First-principles data

## bilayer of α-In2Se3-type In2Te3 (fourfold side down) on α-In2Se3-type In2Te3 (fourfold side up) in AcBbA CbBaC stacking, stacking order: bottom → top, anions: uppercase
rev-vdW-DF2 results
remark: not checked against measurements; rough, as the fitted sliding curve is poor
interlayer shear phonon frequency with the layers treated as rigid: 12.7 cm^-1

## bilayer of BiTeBr (Br-Bi-Te from the bottom) on BiTeBr (Te-Bi-Br from the bottom) in AbC AbC stacking, stacking order: bottom → top, anions: uppercase
rev-vdW-DF2 results
remark: not checked against measurements
interlayer shear phonon frequency with the layers treated as rigid: 12.3 cm^-1
layer-breathing phonon frequency with the layers treated as rigid: 21.3 cm^-1